Computed values

Formula  Space group  System  Functional  Remark  Result
ordered CaSe0.8S0.2  Immm, #71  (001) face, terminated by half a layer of CaS over CaSe  r²SCAN+rVV10  -  outward relaxation of surface Ca atoms relative to the slab center -0.20 angstrom; outward relaxation of surface S atoms relative to the slab center -0.09 angstrom
MoCrF6  R-3, #148  (01-12) face, terminated by F over 2 F, from the bulk band edges  HSE06  -  ionization potential (IP) 7.79 eV
Cu2SrO4  I4_1/a, #88  strontium vacancy  HSE06  -  transition level ε(0/−2) measured from the VBM 1.26 eV; transition level ε(0/−2) measured down from the CBM 1.05 eV
Ba3Ca2Si2N6  C2/c  N vacancy, site 8f at 0.06 0.45 0.37  DD-RSH-CAM  further charges may be stable  transition level ε(+3/+2) measured from the VBM 0.72 eV; transition level ε(+3/+2) measured down from the CBM 2.39 eV; transition level ε(+2/+1) measured from the VBM 1.23 eV; transition level ε(+2/+1) measured down from the CBM 1.88 eV; transition level ε(+1/0) measured from the VBM 2.70 eV; transition level ε(+1/0) measured down from the CBM 0.41 eV
γ-tantalum oxide nitride  -  cobalt substituting for tantalum, 4i position, fractional coordinates 0.19, 0, 0.8  HSE06  -  transition level ε(+1/0) measured from the VBM 0.46 eV; transition level ε(+1/0) measured down from the CBM 2.91 eV; transition level ε(0/−1) measured from the VBM 0.80 eV; transition level ε(0/−1) measured down from the CBM 2.58 eV; transition level ε(−1/−2) measured from the VBM 1.15 eV; transition level ε(−1/−2) measured down from the CBM 2.23 eV
cobalt sulfoantimonide  P2_13, #198  (110) face, terminated by CoSbS over Co, from the bulk band edges  r2SCAN  -  ionization potential (IP) 5.46 eV
ZnMg2O3  Cmc2_1, #36  magnesium vacancy  r²SCAN with HSE06 band edges  -  unpaired-spin count for q = -1 1; unpaired-spin count for q = -2 0.00
orthorhombic perovskite strontium metaplumbate  -  (001) face, terminated by 2 O over O  r2SCAN  -  outward relaxation of surface O atoms relative to the slab center -0.26 angstrom